Calculated properties

| Compound | Space group | Case | Theory | Result |
|---|---|---|---|---|
| NaInSe2 | I-42d | on the lattice of NaInS2 | r2SCAN | mean nearest-neighbor separation 2.574 Å; average of the 4 shortest interatomic distances from the Se site 2.615 Å |
| MgCdSe2 | P3m1 | - | LDA | enthalpy of formation -0.85 eV per atom |